Calculated properties

At the r2SCAN level, Y2ZrPd5Al2 in P4/mbm shows a volume-specific absorption cross-section σ_abs/V of a small sphere in H₂O (400–700 nm) of 24 μm²/μm³ and a volume-specific absorption cross-section σ_abs/V of a small sphere in H₂O (700–1350 nm) of 7.0 μm²/μm³.